DFT results

Crystal	Space group	System	Method	Result
YPt4Au4	I4/mmm	neutral missing Pt atom, μ_Pt at the Pt-rich limit	r²SCAN	formation enthalpy 0.54 eV
WO3	P21/c	-	r²SCAN+U+rVV10	G 59 GPa; Young's modulus of elasticity 128 GPa
Cr2GeC	Pmmn	-	r²SCAN	maximum local magnetic moment 2.30 μB; magnetisation μ0M 0.00 T; absolute value of the spin polarization at EF 0.00 %; ferromagnetic stabilization energy relative to the lowest competing magnetic order -62 meV per magnetic atom
Zr3Ta2Ga3C	Cmcm	(311) slab	r²SCAN	specific surface energy 2.05 J/m²
RbCdCl3	Pnma	carriers: electrons	a thermal average over PBEsol's bands (fitted to HSE06's)	HSE06 conductivity effective mass of electrons 0.359 m_0
CuMn2CrO6	C2/m	-	r²SCAN+U	ΔHf -1.75 eV atom⁻¹
Tl2WO6	P2_1/c	-	r²SCAN	mass density 9.69 g/cc; signed distance to the hull of all other phases (positive above) 25 meV per atom; cohesive energy 4.68 eV atom⁻¹
CuMg11Ni12O24	P-1	-	r²SCAN+U	ΔHf -2.05 eV atom⁻¹
L12 TiIr3	-	-	r²SCAN	root-mean-square Fermi speed ⟨v_F²⟩^(1/2) 5.28 10⁵ m/s; intraband plasma frequency for a-axis polarisation 5.88 eV; b-axis plasma frequency 5.88 eV; ħω_p,c 5.88 eV
1T-IrTe2	-	-	r²SCAN	ΔHf -0.31 eV atom⁻¹
CsRh4Ge3	P4/mmm	-	r²SCAN+rVV10	atomic volume 20.9 Å³/atom
V8S7	Pm	-	r²SCAN	net magnetic moment μ 0.00 μB/atom
Ag3CdAl2	P-6m2	(10-10) slab	r²SCAN	specific surface energy 0.80 J/m²
RuIr8	I4/mmm	-	r²SCAN	atomic volume 14.1 Å³/atom
Li3InSb2	I-42d	-	r²SCAN+rVV10	net magnetic moment μ 0.00 μB/atom
Ba6In2O	C2/m	-	r²SCAN+rVV10	ΔHf -0.93 eV atom⁻¹
Tm2SbTe3	P-4m2	-	r²SCAN+rVV10	ΔHf -1.25 eV atom⁻¹
Ta28Sb5Se4	P-42m	-	r²SCAN	net magnetic moment μ 0.00 μB/atom
Cs2InAlO4	C2221	-	HSE06	net magnetic moment μ 0.00 μB/atom
CaGaAlGe	P-3m1	-	r²SCAN	mean energy for a set of vacant lattice sites 1.85 eV
Ag6BiSbS8	P-42m	-	r²SCAN+rVV10	net magnetic moment μ 0.00 μB/atom
Zr5MoN6	C2/m	neutral missing N atom	r²SCAN	total magnetic moment change ΔM upon vacancy formation 0.00 μB
MgMnW3N5	Cm	-	r²SCAN	ΔHf -0.71 eV atom⁻¹
Ni4B3	C2/c	(11-2) surface, no spin	r²SCAN	specific surface energy 2.11 J/m²